{"formula": "monoclinic HfO2", "sg": "P21/c", "case": "nickel in an interstitial position, q = +1, S = 1/2, approximately Ci symmetry", "xc": "r2SCAN on HSE06 geometries", "total hafnium spin population [electrons]": -0.03, "total nickel spin population [electrons]": 0.87, "total oxygen spin population [electrons]": 0.16}
{"formula": "hafnium zirconium oxide HfZrO4", "sg": "Pc", "case": "oxygen–zirconium divacancy, polar orthorhombic phase, alternating Hf/Zr (001) layers, charge state -1, S = 1/2, O site coordinated by 1 Hf and 2 Zr (average distance 2.11 Å), approximately C1 symmetry", "xc": "DD-PBE0 on HSE06 geometries", "remark": "this charge is never the stable one", "total hafnium spin population [electrons]": -0.02, "total oxygen spin population [electrons]": 1.02, "total zirconium spin population [electrons]": -0.01}
{"formula": "zircon-type HfSiO4", "case": "oxygen–silicon divacancy, Q = -3, S = 1/2, point group ~Cs", "xc": "PBEsol on HSE06 geometries", "total hafnium spin population [electrons]": 0.64, "total oxygen spin population [electrons]": 0.33, "total silicon spin population [electrons]": 0.02}